Calculated properties

With VASP (HSE06 single points, Freysoldt), we obtain for threefold-coordinated oxygen vacancy adjacent to Ti and Al in HfO2 at Δμ(O) = −1.6 eV a depth of the first electron of 2.33 eV, a correlation energy U of 1.29 eV and a binding energy of 1.71 eV. Calculations on fourfold vacancy beside Sc and Al in Y2O3 at Δμ(O) = −2 eV with our DFT code (r²SCAN, Freysoldt) yield a depth of the first electron of 1.72 eV and a correlation energy U of 0.783 eV.